Calculated properties

Q: What does r2SCAN give for Pd8Te (I4/mmm) (-2% uniaxial strain along [001])?
A: The average lateral strain is 0.911 %.